First-principles data

When a B–N defect pair (B_Ga–N_i) in hexagonal gallium nitride (charge +3, Cs symmetry, local vibrational mode: the 12th highest of 13, in a phonon gap) is calculated with r2SCAN meta-GGA, the fraction of the mode's kinetic energy on a nearby Ga atom is 0.06.

When a Si–Si defect pair (Si_C–Si_C) in 4H-silicon carbide (4H polytype, charge +2, Cs symmetry, local vibrational mode: the 3rd highest of 3, in a phonon gap) is calculated with r2SCAN meta-GGA, the KE(defect Si)/KE(mode) is 0.36, the fraction of the mode's kinetic energy on one Si atom 2.18 Å from the defect Si (larger fraction of 2 such atoms) is 0.23, the fraction of the mode's kinetic energy on a Si atom 2.18 Å from the defect Si (smaller fraction of 2 such atoms) is 0.14, the squared amplitude of the mode's normalized mass-weighted eigenvector on one Si atom 2.52 Å from the defect's Si is 0.06, the fraction of the mode's kinetic energy on a nearby Si atom is 0.05 and the angle between the c axis and the displacement of the defect Si atom is 45 °.